Calculated properties

Q: What does DFT (r2SCAN) give for NASICON-type LiZr2P3O12 (space group R-3c)?
A: The energy separation ΔE to the next valence band is 0.00 eV.

Task: estimate the DFT (r2SCAN) result for SnSrO3 (space group R-3c).
Answer: 5s-projected electron count per Sn site in the occupied bands 0.6, mean energy of the filled tin 5s states measured from the valence band edge -6.56 eV, 5p-projected electron count per Sn site in the occupied bands 0.9, mean energy of the filled tin 5p states measured from the valence band edge -3.68 eV, 2p-projected electron count per O site in the occupied bands 5.2 and mean energy of the filled oxygen 2p states measured from the valence band edge -1.71 eV

Q: What does hybrid DFT (HSE06) give for ordered RbMg1.5Cd0.5F6 (space group R-3m)?
A: The theoretical Eg is 0.72 eV.

Task: estimate the DFT (r2SCAN) result for Pt9ZrSb2 (space group P4/mmm).
Answer: real part of the relative permittivity at 633 nm 14 and imaginary part of the dielectric constant at a wavelength of 633 nm 30

Task: estimate the r2SCAN+U result for NiZnMgF6 (space group P-31c).
Answer: K/G 2.27, speed of sound (longitudinal) 6.33 km/s, transverse wave speed cT 3.34 km/s, mean sound velocity vm 3.73 km/s, Debye temperature TD 500 K and amorphous limit of the lattice thermal conductivity 1.5 W/mK

Task: estimate the r2SCAN+rVV10 result for RbCsSiS3 (space group C2/m).
Answer: energy above the ground-state hull 0.0 meV per atom, crystal binding energy relative to isolated atoms 3.95 eV per atom and crystal density 3.09 g cm⁻³

Task: estimate the DFT (r2SCAN) result for Sr3BO3P (space group P63/mmc).
Answer: boron electric field gradient (Vzz) 2.78 ×10²¹ V/m², electric field gradient asymmetry η at the boron nucleus 0.00, abs(CQ) for B 2.73 MHz, highest B NQR frequency 1.36 MHz, phosphorus electric field gradient (Vzz) -2.02 ×10²¹ V/m² and electric field gradient asymmetry η at the phosphorus nucleus 0.00

Task: estimate the DFT (r2SCAN) result for Bi2Ir3S2 (space group C2/m).
Answer: unscreened intraband plasma energy 2.65 eV, smallest principal value of unscreened ħω_p 2.36 eV, energy of the lowest-lying plasmon 20.31 eV, solar absorptance at zero transmittance 53 %, visible light transmittance of a 10 nm film 27 % and hyperbolic spectral bandwidth Δ(ħω) 0.00 eV